First-principles data

tetragonal BST 50/50 (space group P4mm, No. 99), neutral interstitial Li atom, 30-atom supercell by DFT-PBE → maximum host-atom displacement 0.459 Å